DFT results

According to DFT-r2SCAN, hexagonal N1 Pt3 V5 [#193] has a crystallographic density Dx of 11.87 g/cm^3, an energy of cohesion of 5.72 eV atom⁻¹ and a total density of states (TDOS) at EF of 0.68 per eV per atom.